Calculated properties

| crystal | space group | method | bulk modulus B0 [GPa] |
|---|---|---|---|
| orthorhombic Nb11FeSi24 | C222, no. 21 | r2SCAN meta-GGA | 177 |